* P substituting for Sc at the Σ11 (113)[1-10] symmetric tilt grain boundary in L12 Al3Sc, 1.81 solute atoms per nm²: DFT-r2SCAN (remark: the solute changed the boundary's structure) shortest P-Al distance 2.47 Å, shortest P-Sc distance 2.80 Å, Bader charge of the P solute -2.04 e, expansion normal to the boundary, relative to the clean one -0.12 Å